Calculated properties

According to HSE06, a C vacancy with added 3 H near the interface of nitrided SiO2 on the polar faces of 4H-SiC (3.8 Å deep on the 4H-SiC side of interface 1, nitrided SiO₂/Si-face 4H-SiC(0001)) (remark: one site in one model; one charge is only metastable; this method missed its lab check) has a transition level above valence band of 4H-SiC (+2/+1) of -0.89 eV.